First-principles data

CuMn2F6 (No. 14), element: Mn by r²SCAN+U+V -> average U value from linear response theory with r²SCAN 5.31 eV, mean linear-response V (metal–ligand, r2SCAN) 1.26 eV
KFeRuF7 (No. 74), element: Fe by r²SCAN+U+V -> average U value from linear response theory with r²SCAN 4.83 eV, mean linear-response V (metal–ligand, r2SCAN) 1.00 eV
RuVF6 (No. 2), element: V by r²SCAN+U+V -> average U value from linear response theory with r²SCAN 5.77 eV, mean linear-response V (metal–ligand, r2SCAN) 1.51 eV